crystal, space group, functional, result
Eu2N3Si, "Cmce, orthorhombic", r2SCAN meta-GGA, maximum magnetic moment on an individual atom 6.46 Bohr magnetons; saturation magnetisation μ_0M_s 1.81 T; abs((N_↑ − N_↓)/(N_↑ + N_↓)) at EF 100 %; energy gain of the FM state over the most stable alternative spin configuration 15 meV per magnetic atom
V4As3, C2/m, r2SCAN meta-GGA, maximum magnetic moment on an individual atom 1.68 Bohr magnetons; saturation magnetisation μ_0M_s 0.00 T; abs((N_↑ − N_↓)/(N_↑ + N_↓)) at EF 0.00 %
Co5Pt4, I4/mmm, r2SCAN meta-GGA, maximum magnetic moment on an individual atom 2.17 Bohr magnetons; saturation magnetisation μ_0M_s 1.15 T; abs((N_↑ − N_↓)/(N_↑ + N_↓)) at EF 69 %; energy gain of the FM state over the most stable alternative spin configuration 96 meV per magnetic atom
Co3H2K2O10V2, "C2/m, monoclinic", r2SCAN+U, maximum magnetic moment on an individual atom 2.59 Bohr magnetons; saturation magnetisation μ_0M_s 0.00 T; energy gain of the FM state over the most stable alternative spin configuration -6 meV per magnetic atom